Computed values

r2SCAN+rVV10 gives NaTl2MgBr5 (space group Cmc2_1) a mean Bader basin volume (Na) of 10.0 Å³, a mean Bader basin volume (Tl) of 31.8 Å³, a mean Bader basin volume (Mg) of 6.2 Å³ and a mean Bader basin volume (Br) of 38.7 Å³. r2SCAN+rVV10 predicts that K3VS4 (space group Pnma) has a mean Bader basin volume (K) of 21.3 Å³, a mean Bader basin volume (V) of 9.6 Å³ and a mean Bader basin volume (S) of 35.4 Å³. r²SCAN gives Pd6Au3Te (space group P2_1/m) a mean Bader basin volume (Pd) of 15.5 Å³, a mean Bader basin volume (Au) of 17.7 Å³ and a mean Bader basin volume (Te) of 18.9 Å³. r2SCAN+U+rVV10 predicts that Tl2CuBr4 (space group P4/mmm) has a mean Bader basin volume (Tl) of 30.7 Å³, a mean Bader basin volume (Cu) of 16.8 Å³ and a mean Bader basin volume (Br) of 35.2 Å³. r2SCAN+rVV10 gives CsLiIn2Cl8 (space group R-3) a mean Bader basin volume (Cs) of 37.6 Å³, a mean Bader basin volume (Li) of 3.7 Å³, a mean Bader basin volume (In) of 17.1 Å³ and a mean Bader basin volume (Cl) of 31.6 Å³. r2SCAN+rVV10 gives Tl2CaTa2O7 (space group C2/m) a mean Bader basin volume (Tl) of 26.1 Å³, a mean Bader basin volume (Ca) of 12.2 Å³, a mean Bader basin volume (Ta) of 8.8 Å³ and a mean Bader basin volume (O) of 13.4 Å³. r²SCAN gives Cu2In2O5 (space group Pna2_1) a mean Bader basin volume (Cu) of 10.6 Å³, a mean Bader basin volume (In) of 11.8 Å³ and a mean Bader basin volume (O) of 12.5 Å³. r²SCAN gives Fe2NiP (space group I-4) a mean Bader basin volume (Fe) of 10.8 Å³, a mean Bader basin volume (Ni) of 10.1 Å³ and a mean Bader basin volume (P) of 13.4 Å³. r²SCAN predicts that SrCa2Zn2In2 (space group R-3m) has a mean Bader basin volume (Sr) of 22.2 Å³, a mean Bader basin volume (Ca) of 17.4 Å³, a mean Bader basin volume (Zn) of 28.1 Å³ and a mean Bader basin volume (In) of 42.6 Å³. r2SCAN+U predicts that RbYMnWO6 (space group P2_1) has a mean Bader basin volume (Rb) of 24.6 Å³, a mean Bader basin volume (Y) of 12.0 Å³, a mean Bader basin volume (Mn) of 12.4 Å³, a mean Bader basin volume (W) of 8.8 Å³ and a mean Bader basin volume (O) of 14.0 Å³. r²SCAN predicts that Ba2PdZn6 (space group P-3m1) has a mean Bader basin volume (Ba) of 27.6 Å³, a mean Bader basin volume (Pd) of 24.7 Å³ and a mean Bader basin volume (Zn) of 21.5 Å³. r²SCAN gives Chevrel phase CaMo6S8 a mean Bader basin volume (Ca) of 14.2 Å³, a mean Bader basin volume (Mo) of 13.2 Å³ and a mean Bader basin volume (S) of 23.4 Å³. r2SCAN+rVV10 predicts that C9H14O3 (space group P-1) has a mean Bader basin volume (C) of 8.4 Å³, a mean Bader basin volume (H) of 5.8 Å³ and a mean Bader basin volume (O) of 16.2 Å³. r²SCAN predicts that Rh2Pt8Sb (space group C2/m) has a mean Bader basin volume (Rh) of 13.7 Å³, a mean Bader basin volume (Pt) of 16.1 Å³ and a mean Bader basin volume (Sb) of 14.4 Å³. r²SCAN predicts that MnNiRh6 (space group P4/mmm) has a mean Bader basin volume (Mn) of 9.7 Å³, a mean Bader basin volume (Ni) of 10.3 Å³ and a mean Bader basin volume (Rh) of 14.5 Å³. r²SCAN gives NaBaPdF6 (space group C2) a mean Bader basin volume (Na) of 7.9 Å³, a mean Bader basin volume (Ba) of 26.6 Å³, a mean Bader basin volume (Pd) of 12.4 Å³ and a mean Bader basin volume (F) of 16.9 Å³. r²SCAN predicts that ScZrZn (space group I4mm) has a mean Bader basin volume (Sc) of 13.4 Å³, a mean Bader basin volume (Zr) of 24.1 Å³ and a mean Bader basin volume (Zn) of 23.4 Å³. r²SCAN predicts that Zr3Te (space group I-4) has a mean Bader basin volume (Zr) of 20.5 Å³ and a mean Bader basin volume (Te) of 30.3 Å³. r2SCAN+rVV10 predicts that Cs6HI2Cl3 (space group C2/m) has a mean Bader basin volume (Cs) of 41.9 Å³, a mean Bader basin volume (H) of 29.8 Å³, a mean Bader basin volume (I) of 60.2 Å³ and a mean Bader basin volume (Cl) of 40.6 Å³. r²SCAN predicts that K2UZrO6 (space group Fm-3m) has a mean Bader basin volume (K) of 17.4 Å³, a mean Bader basin volume (U) of 14.0 Å³, a mean Bader basin volume (Zr) of 10.2 Å³ and a mean Bader basin volume (O) of 14.7 Å³. r²SCAN predicts that MgIr3Si7 (space group R-3c) has a mean Bader basin volume (Mg) of 5.9 Å³, a mean Bader basin volume (Ir) of 23.7 Å³ and a mean Bader basin volume (Si) of 12.3 Å³. r²SCAN predicts that Hf3NiSb7 (space group Pnma) has a mean Bader basin volume (Hf) of 15.4 Å³, a mean Bader basin volume (Ni) of 14.2 Å³ and a mean Bader basin volume (Sb) of 26.8 Å³. r2SCAN+rVV10 predicts that tunisite (NaCa2Al4(CO3)4(OH)8Cl) has a mean Bader basin volume (Cl) of 32.8 Å³. r²SCAN gives YPt7Sn2P2 (space group I4/mmm) a mean Bader basin volume (Y) of 11.9 Å³, a mean Bader basin volume (Pt) of 20.6 Å³, a mean Bader basin volume (Sn) of 21.1 Å³ and a mean Bader basin volume (P) of 15.2 Å³. r²SCAN gives LaAu2Ge2 (space group I4/mmm) a mean Bader basin volume (La) of 22.4 Å³, a mean Bader basin volume (Au) of 22.7 Å³ and a mean Bader basin volume (Ge) of 18.5 Å³. r2SCAN+rVV10 predicts that C6H24N4O8 (space group P-1) has a mean Bader basin volume (C) of 6.3 Å³, a mean Bader basin volume (H) of 3.5 Å³, a mean Bader basin volume (O) of 17.5 Å³ and a mean Bader basin volume (N) of 10.6 Å³. r2SCAN+U+rVV10 gives KTi2Cl6 (space group C2/m) a mean Bader basin volume (K) of 21.6 Å³, a mean Bader basin volume (Ti) of 10.4 Å³ and a mean Bader basin volume (Cl) of 31.2 Å³. r²SCAN predicts that La8CoNi2 (space group C2/m) has a mean Bader basin volume (La) of 32.9 Å³, a mean Bader basin volume (Co) of 24.7 Å³ and a mean Bader basin volume (Ni) of 26.4 Å³. r2SCAN+rVV10 predicts that NpBr4 (space group P2/c) has a mean Bader basin volume (Np) of 19.8 Å³ and a mean Bader basin volume (Br) of 38.6 Å³. r²SCAN gives V2RhAl2 (space group I4/mmm) a mean Bader basin volume (V) of 13.1 Å³, a mean Bader basin volume (Rh) of 24.5 Å³ and a mean Bader basin volume (Al) of 8.9 Å³. r²SCAN gives LaIr2SnGe (space group P4/nmm) a mean Bader basin volume (La) of 21.3 Å³, a mean Bader basin volume (Ir) of 23.6 Å³, a mean Bader basin volume (Sn) of 18.6 Å³ and a mean Bader basin volume (Ge) of 15.2 Å³. r²SCAN gives KPbVO5 (space group C2/c) a mean Bader basin volume (K) of 18.4 Å³, a mean Bader basin volume (Pb) of 14.1 Å³, a mean Bader basin volume (V) of 7.6 Å³ and a mean Bader basin volume (O) of 16.3 Å³.